Computed values

Q: What does rev-vdW-DF2//r2SCAN+rVV10 give for the reaction O-H* + Si(nPr)Cl3 → O-Si(nPr)Cl2* + HCl (Si(nPr)Cl3 = trichloro(propyl)silane) on OH-terminated amorphous HfO$_{2}$ (6.7 OH nm⁻²) (1.19 nm² supercell) (remark: not checked against measurements; one patch of a glass that a learned potential made; other bonds change too)?
A: The reaction energy to the adsorbed products, relative to the separated reactants is -0.94 eV, the reaction energy from the separated reactants to the separated products is -0.69 eV and the by-product desorption energy is 0.26 eV.

Task: estimate the optB88-vdW//r2SCAN+rVV10 result for the reaction Si2Cl6 → SiCl3* + SiCl3* at a full inhibitor layer of aniline (bound by aniline → C6H6N* + ½ H2; 4.5 per nm²) on clean (100) surface of TiN (1.78 nm² supercell) (remark: not checked against measurements; a product has no bond to the surface, and might desorb; other bonds change too; the inhibitors move aside, over an unknown barrier).
Answer: reaction energy to the adsorbed products, relative to the separated reactants 2.13 eV

Task: estimate the r2SCAN+rVV10 result for the reaction Mo(PhEt)2 → Mo(PhEt)* + PhEt (with further changes of bonds; Mo(PhEt)2 = bis(ethylbenzene)molybdenum) on dehydrated a-SiO$_{2}$ (1.4 free OH nm⁻², strained and exposed Si) (1.45 nm² supercell) (remark: not checked against measurements; one patch of a glass that a learned potential made; the slab has a lower form).
Answer: reaction energy from the separated reactants to the separated products, with the surface annealed -0.18 eV

Q: What does r2SCAN+rVV10 give for the reaction HfCl4 → HfCl3* + Cl* at a full inhibitor layer of 1-octanethiol (bound by OctSH → C8H17S* + ½ H2; 6.1 per nm²) on bare W(110) surface (1.48 nm² supercell) (remark: not checked against measurements)?
A: The reaction energy to the adsorbed products, relative to the separated reactants is 2.38 eV.